Computed values

compound, space group, theory, ΔE_mix vs. F-43m GaN and F-43m GaP [meV per atom]
Ga4PN3, P-43m, PBE, 199.1
Ga2PN, P-4m2, optB88-vdW, 227.3
Ga4P3N, P-43m, PBE, 150.0
Ga8P5N3, I-4m2, PBE, 209.0